Calculated properties

interstitial O2 in an amorphous In–Ga–Zn oxide with atomic ratio In:Ga:Zn = 3:1:1, at a site beside a void where it rests at charge 0 as a triplet O2 molecule, with O bonded to In at 2.59 Å, and O bonded to no metal by r²SCAN (remark: a learned potential made the glass; not checked against measurements, and a related check on crystals missed; one site in one model; includes a lasting rearrangement of the glass; in a larger cell the conduction band may take its electrons) => (1-/2-) thermodynamic transition level below the conduction band edge 0.02 eV